At the HSE06 level, Mn substituting for Ir in IrCo2Al3 [P4/mmm] (1 in 4) shows a DOS near EF (about ±0.4 eV) of 0.261 states/eV per atom, a spin polarization ratio near the Fermi energy of -0.32 %, a net μ_spin per cell of 9.182 μ_B and a maximum spin magnetic moment on a single atom of 3.869 μ_B.
At the r2SCAN level, Cd substituting for Al (site 3 of 3) in FeCo6Al5 [C2/m] (1 in 15) shows a DOS near EF (about ±0.4 eV) of 0.459 states/eV per atom, a spin polarization ratio near the Fermi energy of 14.65 %, a net μ_spin per cell of 18.18 μ_B and a maximum spin magnetic moment on a single atom of 3.015 μ_B.
At the mBEEF level, the neutral tungsten vacancy in Nb₂S₅SeW [No. 8] (supercell of 36 atoms) shows a DOS near EF (about ±0.4 eV) of 0.535 states/eV per atom.
At the BLYP level, a lead atom occupying an aluminum lattice site in AlSi₂Ta₅ [No. 69] (1 in every 4 substituted) shows a DOS near EF (about ±0.4 eV) of 0.317 states/eV per atom.